Computed values

InGaZnO4 (No. 10), missing gallium atom (V_Ga), Ga and Zn ordered in rows, charge -2, spin 1/2, about Cs symmetry / PBEsol on HSE06 geometries (remark: this charge is never the stable one; a lower, rearranged state exists; the state is in doubt) / total spin population on the Ga atoms: -0.01 electrons / total spin population on the In atoms: 0.00 electrons / total spin population on the O atoms: 0.93 electrons / total spin population on the Zn atoms: 0.07 electrons